First-principles data

compound & case & method & remark & result \\
\hline
a-BN with sp² hybridization & reaction B-N + HCl → B-Cl + H-N of one molecule with one B-N bond, at one 1.44 Å bond picked for a low transition state, with the attacked B bonded to 3 N, and the leaving N to 3 B at angles of 106° and 112° to the bond & r2SCAN+rVV10 & this method missed its lab check on reaction energies; the glass is a bond-switching model & energy change on reaction, starting from the free gas and the gas-free glass (negative when favoured) -1.32 eV \\
the reaction Al(dmap)I2* → Al(dmap)I* + I* on Al-terminated NiAl(100) & dmap: 1-dimethylamino-2-propoxide & optB88-vdW//rev-vdW-DF2 & this method puts whole depositions too far uphill & energy change of the surface reaction, each species adsorbed on its own -0.24 eV \\
reaction Ni(CH2CHCH2)(Cp)* → Ni(cyclo[CCHCHCHCH])(CH2CHCH2)* + H* on Al-terminated Ni2Al3(10-11) & - & rev-vdW-DF2 & this method puts whole depositions too far uphill; an adsorbate's ring lies on the surface, and has nearly left its metal & energy change of the surface reaction, each species adsorbed on its own -2.56 eV \\
reaction Rh(acac)(CO)2* + O* → Rh(CH3C(O)CHC(CH2)O)(CO)2* + OH* on Rh(100) & acac: acetylacetonate & rev-vdW-DF2 & this method puts whole depositions too far uphill & energy change of the surface reaction, each species adsorbed on its own -0.17 eV \\
the reaction SiBrN(CH3)2* → N(CH3)2* + SiBr* on Si-terminated C49-TiSi2(021) (axes a < c < b) & - & r2SCAN+rVV10//rev-vdW-DF2 & not checked against measurements & energy change of the surface reaction, each species adsorbed on its own -0.45 eV \\
the reaction H2* + I* → HI* + H* on Al/Cu-terminated θ-CuAl2(101) & - & rev-vdW-DF2 & not checked against measurements & energy change of the surface reaction, each species adsorbed on its own 1.23 eV \\
reaction Mo(PF3)* → Mo* + PF3* on Si-terminated hexagonal MoSi2(10-11) & - & RPBE//rev-vdW-DF2 & this method puts whole depositions too far uphill & energy change of the surface reaction, each species adsorbed on its own 0.48 eV \\
SiH$_{2}$I$_{2}$* dissociation to SiH$_{2}$I* + I* on the (111) face of Si-terminated CoSi$_{2}$ carrying 0.7 diisopropyl-diazabutadiene per nm² & 1.49 nm² cell, iPr-dad: 1,4-diisopropyl-1,4-diazabutadiene & r2SCAN+rVV10//rev-vdW-DF2 & not checked against measurements & energy change of the surface reaction, each species adsorbed on its own -1.77 eV \\